Calculated properties

Within r²SCAN+rVV10//rev-vdW-DF2, the reaction IrCl3* + Zn* → IrCl2* + ZnCl* on Ir(111) precovered with 15.5 Zn per nm² (1.03 nm² cell) (remark: the same calculation in rev-vdW-DF2 missed its lab check on clean surfaces' barriers; it may split as it lands; the path may rise further; the barrier may be too low, as DFT didn't follow the whole path; only an estimate, as no saddle converged; the top lies below the separated reactants or products) is found to have a barrier height from the separately adsorbed reactants of -0.79 eV.